1. cubic rocksalt (B1) GaN with 25% scandium substitution on the cation sublattice, stress-free, Ga36Sc12N48 SQS supercell, one configuration: DFT (LDA) unit-cell edge length a 4.253 angstrom
2. LuAu2 [I4/mmm]: RPBE lattice parameter along the a axis 3.724 angstrom, c lattice constant 9.070 angstrom [observed: a = 3.623, c = 8.875 Å (MoSi2 type)]
3. Ga-substituted rutile TiO2 with interstitial lithium (8-f.u. supercell, 1 Ga_Ti, 1 Li_i), lowest-energy configuration found, zero stress, space group P-1, axes of the ideal rutile cell with a ≤ b: r2SCAN+rVV10 (remark: not checked against measurements) unit-cell edge length a 4.555 angstrom, b lattice parameter 4.688 angstrom, c lattice parameter 2.940 angstrom, volume per formula unit 31.39 Å3, maximum deviation from 90° of the angles between lattice vectors 0.3 °
4. wurtzite AlN with 16.7% B and 16.7% Gd on the cation sublattice, stress-free, Al32B8Gd8N48 SQS supercell, one configuration: DFT (r2SCAN) (remark: not checked against measurements) unit-cell edge length a 3.233 angstrom, c-axis lattice constant 4.901 angstrom